Relaxed structures from a DFT study of the aqueous cleavage of the Si-N bond of SiF3-NHCH3 (a cluster model of SiCN) by OH⁻; 3 further explicit waters

They can include metastable forms and fragments. Learned potentials proposed many of the starting structures.

The reactants' complex (1 C, 3 F, 11 H, 1 N, 4 O and 1 Si atoms, charge -1, singlet), relaxed in B3LYP-D4 in a continuum of water:
21
pbc="F F F"
C 2.32 -0.628 -0.103
N 0.964 -0.178 -0.45
Si 0.413 0.057 -1.997
F 1.397 0.992 -2.841
F -1.013 0.767 -1.99
F 0.237 -1.221 -2.945
O -1.559 1.507 2.163
O 0.67 2.497 0.857
O -1.048 -0.864 1.339
O -2.195 -2.032 -0.692
H 2.576 -0.28 0.909
H 2.413 -1.727 -0.126
H 3.06 -0.207 -0.799
H 0.24 -0.475 0.255
H -2.405 1.76 1.765
H -1.772 -1.583 0.117
H 0.887 1.681 0.361
H -1.39 0.536 1.855
H -0.875 -1.485 2.061
H -0.152 2.24 1.342
H -2.767 -1.356 -1.081

The products' complex (1 C, 3 F, 11 H, 1 N, 4 O and 1 Si atoms, charge -1, singlet), relaxed in B3LYP-D4 in a continuum of water:
21
pbc="F F F"
C 1.506 0.062 -1.975
N 1.898 -1.001 -1.04
Si -1.121 -1.199 1.281
F -0.92 -2.229 -0.084
F -1.322 -2.547 2.212
F -1.41 -0.241 2.658
O -2.473 -0.497 0.562
O 0.4 -0.564 1.131
O 0.538 2.151 1.129
O -2.195 2.313 0.422
H 2.037 0.02 -2.942
H 0.425 -0.005 -2.171
H 1.701 1.043 -1.516
H 2.9 -0.951 -0.843
H 1.735 -1.92 -1.456
H 1.097 2.367 0.368
H 0.957 -0.826 0.315
H -2.655 -0.846 -0.322
H 0.527 1.158 1.158
H -1.24 2.363 0.651
H -2.383 1.351 0.462

An intermediate (1 C, 3 F, 11 H, 1 N, 4 O and 1 Si atoms, charge -1, singlet), relaxed in B3LYP-D4 in a continuum of water:
21
pbc="F F F"
C -1.413 -0.115 -1.996
N -0.25 -0.533 -1.207
Si 1.175 0.405 -0.902
F 0.417 1.861 -1.321
F 2.013 -1.059 -0.45
F 2.304 0.642 -2.08
O -1.404 -0.759 1.407
O 1.558 1.076 0.597
O -0.554 1.824 2.193
O 0.963 -2.232 1.905
H -2.195 -0.887 -1.937
H -1.179 0.049 -3.064
H -1.835 0.818 -1.599
H -0.066 -1.529 -1.311
H -1.042 -0.689 0.486
H 0.1 -1.762 1.862
H 2.062 0.481 1.172
H -1.056 2.534 1.765
H -1.237 0.134 1.779
H 0.221 1.667 1.602
H 1.42 -1.925 1.099

An intermediate (1 C, 3 F, 11 H, 1 N, 4 O and 1 Si atoms, charge -1, singlet), relaxed in B3LYP-D4 in a continuum of water:
21
pbc="F F F"
C 2.015 -0.419 2.07
N 0.806 -0.308 1.223
Si 0.92 0.603 -0.569
F 1.294 1.407 -2.013
F 2.062 -0.534 -0.911
F 1.444 1.907 0.29
O -0.631 0.337 -0.827
O -2.418 0.984 1.033
O -1.537 -2.164 -0.667
O -1.886 1.106 -3.008
H 2.39 0.587 2.299
H 2.789 -0.974 1.526
H 1.787 -0.943 3.01
H 0.429 -1.245 1.05
H -1.749 0.734 0.332
H -2.786 0.139 1.33
H 0.069 0.173 1.748
H -1.184 -1.232 -0.75
H -1.185 -2.63 -1.439
H -1.36 0.836 -2.192
H -1.271 1.636 -3.534

An intermediate (1 C, 3 F, 11 H, 1 N, 4 O and 1 Si atoms, charge -1, singlet), relaxed in B3LYP-D4 in a continuum of water:
21
pbc="F F F"
C -2.175 -0.8 0.246
N -0.829 -0.23 0.006
Si -0.611 1.084 -1.422
F -1.175 -0.078 -2.44
F -0.633 2.198 -2.686
F -1.722 1.989 -0.615
O 1.388 -2.268 -0.189
O 2.269 0.032 0.647
O 0.584 0.846 2.454
O 0.979 1.257 -1.149
H -2.52 -1.322 -0.655
H -2.139 -1.511 1.084
H -2.879 0.005 0.487
H -0.493 0.197 0.886
H 1.667 -2.382 -1.109
H 1.515 0.752 -0.41
H 3.207 0.264 0.655
H 0.565 1.813 2.431
H 1.33 0.58 1.82
H 1.844 -1.418 0.123
H -0.171 -1.008 -0.165

An intermediate (1 C, 3 F, 11 H, 1 N, 4 O and 1 Si atoms, charge -1, singlet), relaxed in B3LYP-D4 in a continuum of water:
21
pbc="F F F"
C 2.74 -0.157 -0.19
N 1.299 -0.18 -0.418
Si 0.402 -0.712 -1.758
F 1.737 -1.157 -2.676
F -0.108 0.297 -2.949
F -0.218 -2.228 -1.892
O -1.662 0.951 2.405
O -1.52 2.054 0.13
O -1.643 -1.357 1.39
O -1.188 -0.287 -0.895
H 3.047 -0.878 0.589
H 3.277 -0.41 -1.112
H 3.075 0.844 0.131
H 0.776 0.148 0.39
H -0.865 1.09 2.937
H -1.395 -0.816 -0.041
H -0.723 2.602 0.081
H -1.659 -0.42 1.877
H -2.529 -1.733 1.498
H -1.541 1.664 1.106
H -1.3 0.688 -0.604
